DFT results

GGA-PBEsol gives Br6 Cs1 Rb1 Sn1 (F-43m, no. 216) (remark: doubtful) a hole effective mass (harmonic mean over directions) of 1.096 m₀.